Calculated properties

r²SCAN+rVV10 run on wurtzite AlN with 33.3% Ga on the cation sublattice, cell relaxed to zero stress, single Al32Ga16N48 SQS, lowest-energy polarization inversion path found with no imposed uniformity, 48 f.u. finished: volume per cation site (at the transition state) = 21.84 Å³, c/a ratio (at the transition state) = 1.633, calculated band gap (at the transition state) = 3.58 eV
DFT (r2SCAN) run on asymmetric 52.2° Σ75 (3 -4 0)/(2 -11 10) grain boundary of CsCl-type NiAl with interstitial carbon, number 35 of 108 candidate sites, most stable first, ranked by a machine-learned force field, solute areal density 0.81 nm⁻² (remark: may depend on the cell's size) finished: shortest C-Ni distance = 1.89 Å, Voronoi volume of the C solute = 7.7 Å³
r²SCAN+rVV10 run on free-standing (-111) slab of monoclinic (P21/c) HfO2 with 2 cation layers, pristine surface (remark: not checked against measurements) finished: mean bond length in cation layer 1 (counted from the surface, mean of both faces) = 2.107 Å
r²SCAN+rVV10 run on clean wurtzite ZnO(10-10) surface, reaction Zn* + 2 HCl(g) + CH3CN(g) → Zn vacancy holding 2 H + ZnCl2(CH3CN)(g) at a top Zn atom (originally bonded to 3 O), A = 1.34 nm² per surface cell (remark: not checked against measurements) finished: overall reaction energy per atom removed = -1.80 eV
DFT (r2SCAN) run on a-In-Zn-O (cation ratio In:Zn = 1:5), Zn atom (neighbours O at 1.91, 1.94, 1.99 and 2.00 Å; nearest metal Zn at 2.88 Å; 5.05 Å from the defect) at an O vacancy (charge +1; the missing O was bonded to 4 Zn; nearest metals Zn at 1.9 Å, Zn at 1.9 Å, Zn at 2.0 Å, Zn at 2.1 Å and Zn at 3.5 Å) (remark: not checked against measurements; a learned potential made the glass; it may ionize in a larger cell; the isotropic part lacks core polarization; this form is never the stable one in HSE06) finished: isotropic ⁶⁷Zn hyperfine coupling = 16.6 MHz, principal ⁶⁷Zn hyperfine value (smallest in size) = 15.2 MHz, principal ⁶⁷Zn hyperfine value (middle in size) = 15.8 MHz, principal ⁶⁷Zn hyperfine value (largest in size) = 18.8 MHz
HSE06 on r²SCAN geometries run on amorphous InGaZnO_x (In/Ga/Zn molar ratio 1/1/2), Zn atom (bonded to 4 O; 3.86 Å from the defect) at an O vacancy (charge 0; the missing O was bonded to 1 In and 2 Ga; nearest metals Ga at 1.5 Å, Ga at 1.6 Å, In at 2.3 Å, Zn at 3.1 Å and Ga at 3.4 Å) (remark: such values missed their lab check; a learned potential made the glass) finished: quadrupole coupling C_Q of ⁶⁷Zn = -23.0 MHz
CCSD(T)//ωB97X-D3(BJ) run on ionizing electron–Hf(NH2)4 collision in the gas phase that yields the Hf(NH2)3 cation, a neutral NH2 fragment and 2 free electrons (remark: not checked against measurements) finished: thermochemical threshold energy at 0 K = 10.40 eV
LAK on r²SCAN geometries run on non-crystalline InGaZnO4, Ga atom (neighbours O at 1.79, 1.83 and 1.88 Å; H at 1.64 Å; nearest metal Ga at 2.94 Å; 1.64 Å from the defect) at an O vacancy holding one H (charge -1; as H on metal; the missing O was bonded to 1 In, 2 Ga and 1 Zn; nearest metals Zn at 1.8 Å, Ga at 2.2 Å, Ga at 2.4 Å, In at 2.5 Å and Ga at 2.9 Å) (remark: such values missed their lab check; a learned potential made the glass; it may ionize in a larger cell; metals trap two of the electrons, and in HSE06 such forms are almost never as stable as charge +1; includes a lasting rearrangement of the glass) finished: quadrupole coupling C_Q of ⁷¹Ga = 19.3 MHz, field-gradient asymmetry η = 0.53
PBEsol on rescaled r²SCAN geometries run on trimolybdenum silicide in Pm-3n, free-standing 0.42 nm diameter [111] nanowire, 8 atoms per unit cell, composition Mo6Si2 (remark: partly reconstructed from the ideal cut) finished: calculated band gap = 0.49 eV [experiment: undoped Mo3Si (Pm-3n): band gap = 0 eV (a metal, no gap)]
rev-vdW-DF2 run on SiH3OCH3 adspecies on the Si termination of TaSi2(10-12) (remark: this method missed its lab check on binding energies) finished: harmonic free energy of adsorption at 10 Pa (200 °C) = 0.10 eV, harmonic free energy of adsorption at 10 Pa (300 °C) = 0.36 eV, harmonic free energy of adsorption at 10 Pa (400 °C) = 0.63 eV
DD-r²SCAN run on monoclinic zirconia, F in an interstitial position, overall spin moment 1 μB when the defect charge is 0, 0 μB when it is -1, metastable arrangement when it is 0 (remark: the host also self-traps holes; such barriers missed their lab check, and real ones can be far lower) finished: Marcus capture barrier (hole capture at charge -1) = 0.00 eV
r²SCAN+rVV10 run on hexafluoroacetylacetone (enol) adsorbed on diamond(100)-(2×1), with one H on each dimer atom, molecularly adsorbed at 0.99 per nm² (remark: not checked against measurements) finished: adsorption energy (negative if bound) = -0.56 eV
PBE0-D3(BJ) run on gas-phase reaction SnH3Et → SnH2Et + H finished: bond dissociation enthalpy at 298 K = 305.7 kJ/mol, reaction entropy at 298 K and 1 bar = 117 J/(mol K)
DFT (PBEsol) run on zincblende silicon carbide, substitutional Hf impurity at the C site, charge state 0, optimized geometry with off-center Hf, similar to an interstitial-vacancy complex (remark: from a small supercell, whose images affect the defect strongly) finished: distance from Hf to C (the 3 nearest C among the neighbors of Hf and of its starting site) = 2.32 Å, stretching force constant between Hf and C (the 3 nearest C among the neighbors of Hf and of its starting site) = 5.9 eV/Å², distance from Hf to Si (the 3 nearest Si among the neighbors of Hf and of its starting site) = 2.36 Å, stretching force constant between Hf and Si (the 3 nearest Si among the neighbors of Hf and of its starting site) = 15.5 eV/Å², distance from Hf to Si (the 4th nearest Si among the neighbors of Hf and of its starting site) = 2.74 Å, stretching force constant between Hf and Si (the 4th nearest Si among the neighbors of Hf and of its starting site) = 4.0 eV/Å²
DFT (PBEsol) run on H interstitial in a TaC(001)/monoclinic HfO2(001)/TaC(001) stack, 3.8 Å deep in the electrode from interface 2, areal density 7.5×10¹³ cm⁻² (remark: one site in one model; only its sign was checked against measurements) finished: shift of the electron barrier (positive if the effective work function rises) = 0.01 eV
DFT (r2SCAN) run on 3R-tantalum carbosulfide in R-3m, cell and coordinates from the r²SCAN meta-GGA (remark: without dispersion, so weakly bound layers or chains may lie too far apart) finished: mean Fermi velocity = 6.62 ×10⁵ m/s
RPBE//r²SCAN+rVV10 run on α-cristobalite SiO2(101) surface with 4.9 single silanols/nm², etch step (*CH2)SiF2(CH3) + HCl(g) → *CH3 + SiClF2(CH3)(g) (HCl breaking the last Si-C back bond), 1.63 nm² slab model (remark: r2SCAN+rVV10 missed its lab check on barriers) finished: activation barrier (from the adsorbed state) = 1.91 eV, transition-state energy (relative to the separated reactants) = 1.82 eV, reverse barrier (from the adsorbed products) = 2.64 eV
optB88-vdW run on SiH2(NEt2)2 adsorbed on bare C54-TiSi2(001), coverage 0.64 per nm², intact (remark: not checked against measurements; partly dissociated, with a bond stretched by over 18%; the thin slab distorts; the surface is metastable, as it has a lower form) finished: adsorption energy (negative if bound) = -1.76 eV
transition-state theory on r²SCAN+rVV10 with PBEsol's prefactor run on single Rh adatom at an A-type step on Rh(111) with 50% Bi in the edge row, at every other site (remark: this method missed its lab check on barriers; the adatom is metastable, as it's lower once it enters or rearranges the surface; the slab's magnetism may be an artefact; the added element's arrangement is assumed) finished: rate per path of hopping along the step's foot (25 °C) = 120 s⁻¹, rate per path of hopping along the step's foot (100 °C) = 15000 s⁻¹, rate per path of hopping along the step's foot (250 °C) = 3.9e+06 s⁻¹, rate per path of hopping along the step's foot (400 °C) = 8.5e+07 s⁻¹
CCSD(T)//ωB97X-D3(BJ) run on the gas-phase dissociative electron attachment e⁻ + OsO2Cl → OsOCl⁻ + O (remark: not checked against measurements; some of this molecule's thresholds have a large triples correction) finished: thermochemical threshold energy at 0 K = 3.53 eV
PBE0-D3(BJ)//ωB97X-D3(BJ) run on FeF(CO)4⁺ formation from gas-phase FeF2(CO)4 (e⁻ + FeF2(CO)4 → FeF(CO)4⁺ + F + 2e⁻) (remark: not checked against measurements; a ground state's spin is unsure) finished: thermochemical threshold energy at 0 K = 10.98 eV
PBEsol on HSE06 geometries run on (110)Si/SiO2 structure (model no. 2), O dangling bond (backed by one Si) (charge -1; 3.6 Å into the amorphous SiO2 from the interface; nearest its centre are O at 0.0 Å, Si at 1.5 Å and O at 2.7 Å) in a stack (remark: atoms' shifts narrowly missed their lab check; one small model of the interface) finished: initial-state O 1s binding-energy shift caused by the defect (one atom 0.0 Å from the defect's centre) = -3.89 eV, initial-state Si 2p binding-energy shift caused by the defect (one atom 1.5 Å from the defect's centre) = -2.25 eV, initial-state O 1s binding-energy shift caused by the defect (one atom 2.7 Å from the defect's centre, the 3rd highest in value of 3 sorts there) = -1.29 eV, initial-state O 1s binding-energy shift caused by the defect (one atom 2.7 Å from the defect's centre, the 2nd highest in value of 3 sorts there) = -1.19 eV, initial-state O 1s binding-energy shift caused by the defect (one atom 2.7 Å from the defect's centre, the highest in value of 3 sorts there) = -1.06 eV, initial-state O 1s binding-energy shift caused by the defect (one atom 2.8 Å from the defect's centre) = -1.26 eV
DFT (PBEsol) run on the Al adatom on Al-terminated Os2Al3-type Ru2Al3(001), ideal cut, lowest-energy termination (remark: not checked against measurements; uses lower magnetic states in which it wasn't relaxed) finished: effective formation energy (against the bulk, stoichiometric crystal at 300 °C) = 1.97 eV
DFT (r2SCAN) run on L12 Al3Sc(111) / 4 atomic planes of hcp Ru(0001) / L12 Al3Sc(111) junction, bottom-to-top order, 3:13:3 commensurate interface supercell (surface cells per layer), max. strain 1.8%, layer-to-layer twist of close-packed rows 16°, then 16°, top and bottom electrodes aligned (remark: an idealized interface) finished: interlayer spacing (between the lower Al3Sc and the Ru) = 2.19 Å, shortest Al-Ru distance (between the lower Al3Sc and the Ru) = 2.42 Å, shortest Sc-Ru distance (between the lower Al3Sc and the Ru) = 2.46 Å